Calculated properties

We ran r²SCAN on monoclinic CsI2 in No. 12 (-1% (100) biaxial strain) and found that its static relative permittivity is 11.2.